Computed values

LDA on r2SCAN+rVV10 geometries gives a short-circuited metal-insulator-metal stack (metal: Pt(111), insulator: wurtzite Al0.67Sc0.33N(0001)) (8 cation planes thick, ordered alloy with zigzag chains of the rarer cation, fcc Pt strained to fit the film, abrupt single-domain model, with Sc in place of all the outermost cations at its top interface, polarized toward the top interface) (remark: not checked against measurements; a band edge may be pinned at the Fermi level) an internal electric field along the film normal (positive along the polarization) of 5.6 MV/cm.
r2SCAN predicts that a Ga dangling bond (backed by three N) with added OH near the interface of SiO2 on GaN(1-100) (depth in GaN = 0.6 Å, relative to interface 1) (remark: one site in one model; the passivant also bonds to other atoms; its depth differs with its charge; this method missed its lab check) has an oxygen-hydrogen bond length, charge state 0 of 0.985 angstrom, an O-H stretch harmonic vibrational frequency in the 0 charge state of 3378 cm⁻¹, an anharmonic O-H stretch wavenumber, charge state 0 of 3114 cm⁻¹, an O-D stretch frequency in the harmonic approximation, charge state 0 of 2459 cm⁻¹ and a ν_anh(O-D), charge 0 of 2320 cm⁻¹.
rev-vdW-DF2 gives the band of the torsion of CH3 bonded to N (mixed with the skeletal bend at Hf bonded to Ge and three N; Hf-N stretch of N bonded to two C and Hf; 5 modes per cell) at the reacting site after the step Ge-H* + Hf(NMe2)4 → Ge-Hf(NMe2)3* + HNMe2 on Ge(111), with one H on each top Ge atom (1.2 nm² cell) (remark: not checked against measurements; the product may have lower forms) an integrated IR absorption intensity per cell, polarised along the surface normal of 9.5 km/mol.
G0W0@ωB97X-D3(BJ)//ωB97X-D3(BJ) gives gaseous SbHBr2 (name: dibromohydridoantimony) (remark: not checked against measurements) a binding energy of occupied level 2 counted down from the HOMO, degenerate levels counted once of 10.6 eV, a binding energy of occupied level 3 counted down from the HOMO, degenerate levels counted once of 10.9 eV, a binding energy of occupied level 4 counted down from the HOMO, degenerate levels counted once of 11.9 eV, a binding energy of occupied level 5 counted down from the HOMO, degenerate levels counted once of 12.8 eV, a binding energy of occupied level 6 counted down from the HOMO, degenerate levels counted once of 13.2 eV and a binding energy of occupied level 7 counted down from the HOMO, degenerate levels counted once of 18.4 eV.